First-principles data

PBEsol ΔSCF on HSE06 geometries gives a Si atom (bonded to 2 O at 1.64 to 1.67 Å and 2 Si at 2.33 to 2.38 Å; 2.4 Å from the defect's centre; 0.8 Å into the Si from the interface) at a Si vacancy (charge -1; spin moment 1 μB; 1.0 Å into the Si from the interface) in a stack of Si(110) with an overlayer of SiO2 (remark: atoms' shifts narrowly missed their lab check; one small model of the interface; the frozen core made Si's shifts 12% too large in test molecules) a ΔEB^initial(Si 2p) vs. the same atom without the defect of 0.42 eV and a final-state component of the Si 2p CLS vs. the same atom in the defect-free cell of 0.25 eV.